Calculated properties

Calculations on the aqueous cleavage of the Si-As bond of SiH2(OH)-AsH2 (a cluster model of arsenic-doped silicon) by HF with H3O⁺ (3 additional explicit water molecules, 1 M preassociated etchant, associative pathway) with LC-ωPBE-D3(BJ)/SMD//B3LYP-D4 (remark: this method missed its lab check) yield a G(TS4) − G(separated reactants) for Si-As cleavage at 25 °C of 27.4 kJ/mol and a ΔG(separated reactants → product complex) at 25 °C of -57.3 kJ/mol.
With ωB97M-V/C-PCM//B3LYP-D4, we obtain for the two-HF pathway for Ta–O cleavage in the TaO(OH)2-OTaO(OH)2 model of Ta2O5 in aqueous solution (with 3 extra waters treated explicitly, 1 mol L⁻¹ preassembled etchant, metal first coordinates the incoming group) (remark: this method missed its lab check; no saddle was found, so a constrained structure stands in for it; includes the metal's uptake of water; the metal may hold too few waters; forms with a further bridge, which can be much lower, were left out) a G(TS4) − G(separated reactants) for Ta-O cleavage at 25 °C of -136.5 kJ/mol.
Calculations on Si-N bond breaking by H3PO4(aq) in SiCN modeled as a SiF3-NHCH3 cluster (3 additional explicit H₂O, etchant at 1 mol L⁻¹, associative reaction path) with PBE0-D3(BJ)/SMD//B3LYP-D4 (remark: this method missed its lab check; in ωB97M-V/SMD it lies below a neighboring minimum, so is no barrier from that side) yield a Gibbs free energy of the fourth transition state (H transfer) relative to the separated reactants at 25 °C of -61.7 kJ/mol.
With ωB97M-V/SMD//B3LYP-D4, we obtain for the aqueous cleavage of the Si-O bond of SiF3-OAl(OH)3⁻ (a cluster model of a silicate of Al) by HF with H3O⁺ (3 further explicit waters, etchant at 1 mol/L, its parts already together, associative path) (remark: this method missed its lab check; in ωB97M-V/SMD it lies below a neighboring minimum, so is no barrier from that side; includes the metal's uptake of water; the metal may hold too few waters; forms with a further bridge, which can be much lower, were left out) a Gibbs free energy of the fourth transition state (H transfer) relative to the separated reactants at 25 °C of -54.2 kJ/mol.
Calculations on water attack facilitated by H2SO4(aq) on the SiN_x model cluster Si(NH2)2(OH)-NHSiH3 with rupture of the Si–N bond (3 additional explicit water molecules, 1 M preassociated etchant, associative pathway) with r2SCAN-D4/SMD//B3LYP-D4 (remark: this method missed its lab check) yield a Gibbs free energy of the fourth transition state (H transfer) relative to the separated reactants at 25 °C of -68.7 kJ/mol and a free energy ΔG of the fourth reaction intermediate referenced to infinitely separated reactants (adduct, 25 °C) of -62.9 kJ/mol.
Calculations on Si nitride Si-N scission by HF (SiF3-N(SiH3)2 cluster, aqueous phase) (1 extra explicit H2O, etchant concentration 1 mol/L, stepwise via adduct) with PBE0-D3(BJ)/SMD//B3LYP-D4 (remark: this method missed its lab check; no saddle was found, so a constrained structure stands in for it) yield a G(TS4) − G(separated reactants) for Si-N cleavage at 25 °C of 10.0 kJ/mol.
With ωB97M-V/SMD//B3LYP-D4, we obtain for aqueous-phase Ti–O bond breaking by the HF2⁻ anion in titanium silicate modeled by the Ti(OSiH3)2(OH)-OSiH3 cluster (3 extra explicit H2O, [etchant] = 1 M, incoming ligand coordinates to the metal first) (remark: this method missed its lab check; no saddle was found, so a constrained structure stands in for it; includes the metal's uptake of water; the metal may hold too few waters; forms with a further bridge, which can be much lower, were left out) a G(TS4) − G(separated reactants) for Ti-O cleavage at 25 °C of -3.8 kJ/mol.
Calculations on the aqueous cleavage of the Ge-O bond of GeF3-OSiH3 (a cluster model of SiGe's oxide) by acid hydrolysis with H3O⁺ (3 further explicit waters, etchant at 1 mol/L, associative path) with LC-ωPBE-D3(BJ)/SMD//B3LYP-D4 (remark: this method missed its lab check; in ωB97M-V/SMD it lies below a neighboring minimum, so is no barrier from that side) yield a Gibbs free energy of the fourth transition state (H transfer) relative to the separated reactants at 25 °C of 1.4 kJ/mol.
Calculations on the aqueous cleavage of the Zn-O bond of Zn(OH)(H2O)2-OZn(OH)(H2O)2 (a cluster model of an oxide of In, Ga, Zn or Sn, such as IGZO or ITO) by two HF (with 3 extra waters treated explicitly, 1 mol L⁻¹ preassembled etchant, metal first coordinates the incoming group) with ωB97M-V/SMD//B3LYP-D4 (remark: this method missed its lab check; in ωB97M-V/SMD it lies below a neighboring minimum, so is no barrier from that side; includes the metal's uptake of water; the metal may hold too few waters; forms with a further bridge, which can be much lower, were left out) yield a G(TS4) − G(separated reactants) for Zn-O cleavage at 25 °C of -45.3 kJ/mol.
With ωB97M-V/C-PCM//B3LYP-D4, we obtain for the aqueous cleavage of the Si-Si bond of Si(OH)3-SiF3 (a cluster model of silicon) by OH⁻ (3 further explicit waters, etchant at 1 mol/L, associative path) (remark: this method missed its lab check) a Gibbs energy of the fourth transition state relative to the separated reactants (Si-O forms and 2 H transfers, 25 °C) of -8.6 kJ/mol and a ΔG(separated reactants → product complex) at 25 °C of -123.1 kJ/mol.
Calculations on aqueous Si–N bond breaking in Si(NH2)(OH)2–N(SiH3)2 (model cluster for silicon nitride) by the HO2⁻ ion without breaking its O–O bond (3 additional explicit H₂O, etchant at 1 mol L⁻¹, associative reaction path) with LC-ωPBE-D3(BJ)/SMD//B3LYP-D4 (remark: this method missed its lab check; in ωB97M-V/SMD it lies below a neighboring minimum, so is no barrier from that side) yield a Gibbs free energy of the fourth transition state (H transfer) relative to the separated reactants at 25 °C of 36.0 kJ/mol.